Simulation summary

Sb substituting for Mo ($\mathrm{Sb_{Mo}}$) in TiV$_{2}$MoN$_{4}$ (No. 156) (1-in-4 replacement) was studied in r2SCAN, where its cell parameter a equals 2.832 Å, its lattice constant c equals 10.83 Å, its average distance from the dopant site to its 6 nearest neighbors equals 2.283 Å and its relative change in volume per atom equals 2.208 %. Se substituting for Cl ($\mathrm{Se_{Cl}}$) in MgO$_{8}$Cl$_{2}$ (No. 14) (1-in-8 replacement) was studied in r2SCAN, where its cell parameter a equals 4.907 Å, its b lattice parameter equals 8.494 Å, its lattice constant c equals 7.930 Å, its average distance from the dopant site to its 4 nearest neighbors equals 1.642 Å and its relative change in volume per atom equals 1.841 %.